single Mo adatom on the Cu_0.75Pd_0.25 top layer of Cu(111) by r2SCAN+rVV10 (remark: the added element's arrangement is assumed) -> distance to the nearest Cu atom (at the easiest hop's saddle) 2.49 Å, height above the clean surface's outermost atom (at the easiest hop's saddle) 2.07 Å, Bader charge (at the easiest hop's saddle) 0.47 e, magnitude of its Hirshfeld spin moment (at the easiest hop's saddle) 4.29 μB